DFT results

* Fe₅O₇ (No. 8): r2SCAN+U shifted to the HSE06 gap RI at 589 nm (vibration direction 29° from a) 1.83, n (λ = 589 nm, E at 14° to c) 2.69, refractive index nb at 589 nm 2.82